Compound	Space group	Functional	Nearest-neighbour bond length d(Ag–Ga) [Å]	Closest Ga–Ga contact distance [Å]	Closest Ag–Ag contact distance [Å]	Nearest-neighbour bond length d(Ca–Ag) [Å]
Ca3Ag6Ga5	Pmmn, No. 59	DFT-r2SCAN	2.61	2.63	2.79	3.09